First-principles data

rev-vdW-DF2 gives W<sub>2</sub>MoVTe<sub>8</sub> (P3m1) (+0.75% biaxial strain in the (0001) plane) a mean atomic volume of 25.6 Å3/atom.
DFT-PBEsol predicts that RbAlS2 (C2/c) has a mean atomic volume of 27.6 Å3/atom.
PET-MAD-S 1.6+D3(BJ) (machine-learned potential) predicts that CsKTl<sub>2</sub>Se<sub>4</sub> (I422) (I422 order with 33% unlike pairs) has a mean atomic volume of 31.3 Å3/atom.
SevenNet-0 (machine-learned potential) predicts that RbYO<sub>2</sub> (R-3m) has a mean atomic volume of 17.6 Å3/atom.